MnSnTe2 (R-3m) by r²SCAN+rVV10 → vibrational free energy (50 K) 16 meV/atom, vibrational free energy (100 K) 8 meV/atom, vibrational free energy (200 K) -23 meV/atom, vibrational free energy (298 K) -67 meV/atom, vibrational free energy (600 K) -244 meV/atom, vibrational free energy (1000 K) -538 meV/atom
RhSi2O(PO4)3 (P321) by r2SCAN → vibrational free energy (50 K) 103 meV/atom, vibrational free energy (100 K) 102 meV/atom, vibrational free energy (200 K) 95 meV/atom, vibrational free energy (298 K) 84 meV/atom, vibrational free energy (600 K) 18 meV/atom, vibrational free energy (1000 K) -119 meV/atom
CaCu5-type YFe5 (P6/mmm) by r2SCAN → vibrational free energy (50 K) 33 meV/atom, vibrational free energy (100 K) 30 meV/atom, vibrational free energy (200 K) 13 meV/atom, vibrational free energy (298 K) -15 meV/atom, vibrational free energy (600 K) -142 meV/atom, vibrational free energy (1000 K) -370 meV/atom
CaMn(CO3)2 (R-3) by r²SCAN+U → vibrational free energy (50 K) 101 meV/atom, vibrational free energy (100 K) 100 meV/atom, vibrational free energy (200 K) 91 meV/atom, vibrational free energy (298 K) 76 meV/atom, vibrational free energy (600 K) 0.0 meV/atom, vibrational free energy (1000 K) -150 meV/atom
BaZn2O3 (Immm) by r2SCAN → vibrational free energy (50 K) 47 meV/atom, vibrational free energy (100 K) 44 meV/atom, vibrational free energy (200 K) 31 meV/atom, vibrational free energy (298 K) 8 meV/atom, vibrational free energy (600 K) -102 meV/atom, vibrational free energy (1000 K) -305 meV/atom
NaBiCu2F8 (I422) by r2SCAN → vibrational free energy (50 K) 45 meV/atom, vibrational free energy (100 K) 42 meV/atom, vibrational free energy (200 K) 28 meV/atom, vibrational free energy (298 K) 4 meV/atom, vibrational free energy (600 K) -109 meV/atom, vibrational free energy (1000 K) -317 meV/atom
Sc2S3 (C2/m) by r2SCAN → vibrational free energy (50 K) 42 meV/atom, vibrational free energy (100 K) 41 meV/atom, vibrational free energy (200 K) 28 meV/atom, vibrational free energy (298 K) 6 meV/atom, vibrational free energy (600 K) -102 meV/atom, vibrational free energy (1000 K) -305 meV/atom
CaMgSn (Pnma) by r2SCAN → vibrational free energy (50 K) 28 meV/atom, vibrational free energy (100 K) 23 meV/atom, vibrational free energy (200 K) 3 meV/atom, vibrational free energy (298 K) -29 meV/atom, vibrational free energy (600 K) -170 meV/atom, vibrational free energy (1000 K) -416 meV/atom
double perovskite Ba2InSbO6 by r2SCAN → vibrational free energy (50 K) 54 meV/atom, vibrational free energy (100 K) 52 meV/atom, vibrational free energy (200 K) 39 meV/atom, vibrational free energy (298 K) 18 meV/atom, vibrational free energy (600 K) -86 meV/atom, vibrational free energy (1000 K) -280 meV/atom
vacancy-ordered double perovskite Rb2PdCl6 (Fm-3m) by r²SCAN+rVV10 → vibrational free energy (50 K) 28 meV/atom, vibrational free energy (100 K) 22 meV/atom, vibrational free energy (200 K) -1 meV/atom, vibrational free energy (298 K) -35 meV/atom, vibrational free energy (600 K) -184 meV/atom, vibrational free energy (1000 K) -439 meV/atom
Rb2NaRhH6 (P-3m1) by r2SCAN → vibrational free energy (50 K) 122 meV/atom, vibrational free energy (100 K) 119 meV/atom, vibrational free energy (200 K) 106 meV/atom, vibrational free energy (298 K) 88 meV/atom, vibrational free energy (600 K) 5 meV/atom, vibrational free energy (1000 K) -151 meV/atom
MnCoAl2 (P4/mmm) by r2SCAN → vibrational free energy (50 K) 49 meV/atom, vibrational free energy (100 K) 48 meV/atom, vibrational free energy (200 K) 38 meV/atom, vibrational free energy (298 K) 19 meV/atom, vibrational free energy (600 K) -78 meV/atom, vibrational free energy (1000 K) -265 meV/atom
Mg3SeS2 (Cc) by r2SCAN → vibrational free energy (50 K) 42 meV/atom, vibrational free energy (100 K) 40 meV/atom, vibrational free energy (200 K) 25 meV/atom, vibrational free energy (298 K) 2 meV/atom, vibrational free energy (600 K) -112 meV/atom, vibrational free energy (1000 K) -321 meV/atom
ZnScGaO4 (Imma) by r2SCAN → vibrational free energy (50 K) 66 meV/atom, vibrational free energy (100 K) 65 meV/atom, vibrational free energy (200 K) 58 meV/atom, vibrational free energy (298 K) 43 meV/atom, vibrational free energy (600 K) -39 meV/atom, vibrational free energy (1000 K) -203 meV/atom
YCrS3 (Pnma) by r2SCAN → vibrational free energy (50 K) 41 meV/atom, vibrational free energy (100 K) 38 meV/atom, vibrational free energy (200 K) 25 meV/atom, vibrational free energy (298 K) 1 meV/atom, vibrational free energy (600 K) -113 meV/atom, vibrational free energy (1000 K) -322 meV/atom
double perovskite La2MgPtO6 by r2SCAN → vibrational free energy (50 K) 61 meV/atom, vibrational free energy (100 K) 59 meV/atom, vibrational free energy (200 K) 48 meV/atom, vibrational free energy (298 K) 30 meV/atom, vibrational free energy (600 K) -62 meV/atom, vibrational free energy (1000 K) -241 meV/atom
orthorhombic perovskite BaHfS3 by r2SCAN → vibrational free energy (50 K) 30 meV/atom, vibrational free energy (100 K) 26 meV/atom, vibrational free energy (200 K) 4 meV/atom, vibrational free energy (298 K) -28 meV/atom, vibrational free energy (600 K) -169 meV/atom, vibrational free energy (1000 K) -415 meV/atom
CaNi4O8 (R-3m) by r²SCAN+U → vibrational free energy (50 K) 79 meV/atom, vibrational free energy (100 K) 78 meV/atom, vibrational free energy (200 K) 73 meV/atom, vibrational free energy (298 K) 61 meV/atom, vibrational free energy (600 K) -7 meV/atom, vibrational free energy (1000 K) -152 meV/atom
AgRu2(P2O7)2 (P-1) by r2SCAN → vibrational free energy (50 K) 91 meV/atom, vibrational free energy (100 K) 89 meV/atom, vibrational free energy (200 K) 81 meV/atom, vibrational free energy (298 K) 66 meV/atom, vibrational free energy (600 K) -9 meV/atom, vibrational free energy (1000 K) -161 meV/atom
black dioptase (CuSiO3) (R-3) by r2SCAN → vibrational free energy (50 K) 88 meV/atom, vibrational free energy (100 K) 87 meV/atom, vibrational free energy (200 K) 80 meV/atom, vibrational free energy (298 K) 66 meV/atom, vibrational free energy (600 K) -7 meV/atom, vibrational free energy (1000 K) -156 meV/atom
Zn2Cr2O7 (C2/c) by r²SCAN+U → vibrational free energy (50 K) 67 meV/atom, vibrational free energy (100 K) 65 meV/atom, vibrational free energy (200 K) 54 meV/atom, vibrational free energy (298 K) 35 meV/atom, vibrational free energy (600 K) -58 meV/atom, vibrational free energy (1000 K) -235 meV/atom
Bi2FeSnO6 (P21/c) by r²SCAN+U → vibrational free energy (50 K) 52 meV/atom, vibrational free energy (100 K) 49 meV/atom, vibrational free energy (200 K) 36 meV/atom, vibrational free energy (298 K) 14 meV/atom, vibrational free energy (600 K) -92 meV/atom, vibrational free energy (1000 K) -290 meV/atom
Rb2CuBr2Cl2 (Cmce) by r²SCAN+rVV10 → vibrational free energy (50 K) 20 meV/atom, vibrational free energy (100 K) 12 meV/atom, vibrational free energy (200 K) -17 meV/atom, vibrational free energy (298 K) -57 meV/atom, vibrational free energy (600 K) -225 meV/atom, vibrational free energy (1000 K) -509 meV/atom
L12 Pt3Zn (Pm-3m) by r2SCAN → vibrational free energy (50 K) 22 meV/atom, vibrational free energy (100 K) 16 meV/atom, vibrational free energy (200 K) -9 meV/atom, vibrational free energy (298 K) -46 meV/atom, vibrational free energy (600 K) -203 meV/atom, vibrational free energy (1000 K) -471 meV/atom